Simulation summary

Crystal; Space group; Case; Functional; Result
C36 NbCo2; P63/mmc, No. 194; under uniaxial strain of +2.4% in the [1-100] direction, other dimensions fixed; MACE-MPA-0 (machine-learned potential); "E(ε) − E(0) 7.006 meV per atom; uniaxial stress σ (positive in tension) 7.125 GPa"
Fe1 Ni1 Pt1; P3m1, No. 156; +2% equibiaxial strain in (0001); EAM (force field); "E(ε) − E(0) 9.179 meV per atom; direction-averaged in-plane stress σ_ip (positive for tension) 5.844 GPa"
CuAu-ordered Ga2AsSb; P-4m2, No. 115; +2% equibiaxial strain in (001); PET-OMat-S (machine-learned potential); "E(ε) − E(0) 5.478 meV per atom; direction-averaged in-plane stress σ_ip (positive for tension) 1.575 GPa"
SnPb2S3; I4/mmm; -1.5% uniaxial strain along [001]; LDA; "E(ε) − E(0) 2.825 meV per atom; uniaxial stress σ (positive in tension) -2.610 GPa"
Mg1 O2 Zn1; Cm, No. 8; under uniaxial strain of -0.75% in the [100] direction; rigid-ion Morse (force field); "E(ε) − E(0) 0.166 meV per atom; uniaxial stress σ (positive in tension) -0.601 GPa"
B1 lead selenide; -; +1% (111) biaxial strain, out-of-plane dimension fixed; MACE-MPA-0 (machine-learned potential); "E(ε) − E(0) 1.788 meV per atom; direction-averaged in-plane stress σ_ip (positive for tension) 0.930 GPa"
WO3 (tungsten trioxide); Pm-3m, No. 221; under uniaxial strain of -1.6% in the [001] direction; SevenNet-l3i5 (machine-learned potential); "E(ε) − E(0) 7.078 meV per atom; uniaxial stress σ (positive in tension) -10.08 GPa"
MoTe2 (molybdenum ditelluride); -; atomically thin sheet, both in-plane lattice constants changed by -1%; LDA; "E(ε) − E(0) 2.645 meV per atom; average in-plane stress σ_2D (+ tensile, − compressive) -1.216 N/m"